## (101̄0)-oriented ordered Sn₀.₂₅Si₀.₂₅Ge₀.₅ surface [P3̄m1, no. 164], film thickness: 3.6 Å, termination: H
SOGGA results
electron affinity: 3.51 eV

## Al₇P₅As₂ [Cm, no. 8], neutral Al vacancy defect (VAl) (site 1 of 7), 42 atoms per supercell
DFT-HSE06 results
theoretical widest gap near the Fermi level: 0.992 eV
theoretical gap between filled and empty levels: 0.622 eV
net spin moment of the cell: 3 μB
largest spin moment on one atom: 0.384 μB

## PbSn2Te3 [Immm], (010) surface, 9.5 Å film
DFT-HSE06 results
ionization potential: 4.44 eV

## ZrSi₂ [C2/c, no. 15], Pb dopant on a Si site (PbSi) (next to 4 Si and 4 Zr), sublattice concentration 1/20
DFT-r2SCAN results
substitution energy: 1.44 eV

## Bi6Se2S4Te3 [Cm]
DFT (LDA) results
remark: doubtful: it includes the strain energy of another functional's geometry
energy of mixing from Bi2Se2Te and Bi2S2Te in the R-3m structure: 0.509 meV/atom

## DyPdBi [F4̄3m, no. 216], Cu dopant on a Pd site (CuPd), sublattice concentration 1/8
DFT-r2SCAN results
spin polarisation near the Fermi level: -89.60 %

## (100)-oriented Rb₄OBr₂ surface [I4/mmm, no. 139], t_film = 8.1 Å
DFT-HSE06 results
theoretical band gap: 1.48 eV

## Ti4AgIn3 [I4/mmm], neutral In vacancy (next to 4 In and 8 Ti), 32-atom cell, from the pure elements
GAM results
remark: doubtful: it includes the strain energy of another functional's geometry
formation energy: 3.05 eV

## Hf₆Zr₂CN₇ [Pmmm, no. 47]
HISS results
density of states within about 0.4 eV of the Fermi level: 0.220 states/eV per atom

## Hf₃Te₂ [I4/mmm, no. 139], Sn dopant on a Hf site (SnHf) (10-fold site), sublattice concentration 1/15
DFT (LDA) results
density of states within about 0.4 eV of the Fermi level: 0.549 states/eV per atom

## CV₂ [P3̄m1, no. 164], Sn dopant on a vanadium site (Sn_V), sublattice concentration 1/18
rev-vdW-DF2 results
density of states within about 0.4 eV of the Fermi level: 0.600 states/eV per atom

## (100)-oriented CoGe surface [Pnma, no. 62], t_film = 13.4 Å
vdW-DF-cx results
remark: doubtful: it includes the strain energy of another functional's geometry
surface energy: 2.64 J/m²

## beta-HgB₄O₇, neutral B vacancy defect (VB) (site 2 of 2), 48 atoms per supercell
DFT-r2SCAN results
theoretical widest gap near the Fermi level: 0.915 eV
theoretical gap between filled and empty levels: 0.237 eV

## ScBi2S4Cl [C2/m], (010) surface, 3.9 Å film
DFT-HSE06 results
ionization potential: 7.25 eV

## ordered Hf₀.₅Ti₀.₅Te₂ [Imma, no. 74], In dopant on a Hf site (InHf), sublattice concentration 1/4
r2SCAN+SOC results
density of states within about 0.4 eV of the Fermi level: 0.360 states/eV per atom

## Sc2ZrN3, (001) film, about 10 Å thick ({110} on the underlying cubic axes), with Al for the outermost Sc
TM results
density of states within about 0.2 eV of the Fermi level: 0.337 states/eV per atom

## CrAu12Ag3 [P4/mmm], Cu substituting for Ag (site 2 of 2), 1 in 6
DFT-PBEsol results
lattice constant a: 4.104 Å
lattice constant c: 15.80 Å
mean distance from the doped site to its 12 nearest neighbours: 2.836 Å
change in volume per atom: -0.849 %

## ScHCl [R3̄m, no. 166], Bi dopant on a Sc site (BiSc), sublattice concentration 1/8
HSE12s results
density of states within about 0.4 eV of the Fermi level: 0.081 states/eV per atom

## Ca5RhPd4 [P4/mmm]
r2SCAN+rVV10 results
theoretical band gap: 0.00 eV

## Ge₂Bi₂Te₅ [R3m, no. 160], Mg dopant on a Bi site (MgBi) (site 1 of 2), 25% Mg doping
r2SCAN+rVV10 results
lattice constant a: 4.220 Å
lattice constant c: 53.22 Å
mean distance from the doped site to its 6 nearest neighbours: 2.949 Å
change in volume per atom: -3.984 %

## (010)-oriented La₂PdIn₂ surface [C2/m, no. 12], t_film = 4.0 Å
DFT-HSE06 results
theoretical band gap: 0.00 eV

## cubic Laves phase TiCr₂, Mo dopant on a Cr site (MoCr), sublattice concentration 1/16
DFT-HSE06 results
substitution energy: -0.72 eV

## Ti₃ZnC₂ [P6₃/mmc, no. 194], Zr dopant on a Ti site (ZrTi) (3-fold site), sublattice concentration 1/24
DFT-PBEsol results
density of states within about 0.4 eV of the Fermi level: 0.516 states/eV per atom

## YRuRhSn [F-43m], (110) surface, 6.9 Å film
PET-MAD-S 1.6 (machine-learned potential) results
surface energy: 1.47 J/m²